AgGaP2S6 in C2 was studied in r2SCAN+D3(BJ), where its lattice parameter a equals 6.036 angstrom, its b equals 10.46 angstrom, its length of lattice vector c equals 6.759 angstrom, its ρ equals 3.511 g cm⁻³, its average nearest-neighbor distance ⟨dNN⟩ equals 2.148 angstrom and its conventional unit-cell parameter β equals 106.8 °.
Within r2SCAN, B19 MoIr ([001] axis strained by -3%, remaining dimensions unchanged) (remark: doubtful) is found to have an energy relative to the unstrained structure of 26.49 meV per atom.
Within r2SCAN+rVV10, Pb4Te2Br3Cl in Cm is found to have a ρ of 6.605 g cm⁻³, an average nearest-neighbor distance ⟨dNN⟩ of 3.047 angstrom, a lattice parameter a of 19.69 angstrom, a b of 4.496 angstrom, a length of lattice vector c of 7.785 angstrom and a conventional unit-cell parameter β of 97.58 °.
Within PBEsol, KLi2PS4 in I-42m (at the lattice parameters of KLi2AsS4) is found to have a lowest zone-center optical phonon frequency (negative if imaginary) of 81.86 cm^-1, an average ε∞ of 4.154, a n∞ (orientational average) of 2.038 and a double refraction (ne − no) of 0.004.
Cs2Na2Mg4SbAs3 in I4mm (-3.6% biaxial strain in the (001) plane) was studied in r2SCAN, where its V/N equals 29.3 Å3/atom.
SrPbCu2As2 in P-3m1 was studied in HSE12 (remark: doubtful), where its calculated bandgap equals 0.25 eV.
Rh5Cd in P4/mmm was studied in PBEsol (remark: without LO-TO splitting), where its maximum zone-center phonon frequency (no LO-TO splitting) equals 240 cm^-1.
CaZnSn in C2/m was studied in HSE06, where its E_f equals -0.46 eV per atom.